First-principles data

Formula; Space group; Theory; Remark; Highest-frequency Γ mode without LO–TO splitting [cm-1]
Zr3MgN4; I4/mmm, No. 139; GGA-PBEsol; without LO-TO splitting; 550
CuAg3Co3; R3m, No. 160; GGA-PBEsol; without LO-TO splitting; 296
Ti2Co7; Fmmm; SevenNet-l3i5 (machine-learned potential); without LO-TO splitting; 376
AlIn5; Cmmm, No. 65; PET-OMat-S (machine-learned potential); "doubtful: it relaxed to a cell whose proportions differ from the given one's by over 8%; without LO-TO splitting"; 122
Tl2PtCl5Br; I4mm; MACE-MPA-0 (machine-learned potential); without LO-TO splitting; 327
IrMn5; P-62m, No. 189; MACE-MPA-0 (machine-learned potential); without LO-TO splitting; 211
Ni2Pd3; C2/c, No. 15; GGA-PBEsol; without LO-TO splitting; 263
Ba3Ni2O6; I4/mmm; GGA-PBEsol; without LO-TO splitting; 499